Calculated properties

compound	system	functional	remark	fraction of sites for which q = +1 is the stable charge state [%]
an O vacancy holding one H in amorphous In-Sn-Zn oxide (In:Sn:Zn = 3:1:2)	12 sampled sites that can trap electrons, Fermi level at the conduction band minimum	HISS	a learned potential made the glass; not checked against measurements	100
O vacancy capturing one H in amorphous Sn-Zn-O (Sn:Zn = 2:1)	electron chemical potential at the CBM, 6 sampled sites that can bind excess electrons	HSE06 (relaxed in HSE06)	a learned potential made the glass; not checked against measurements	100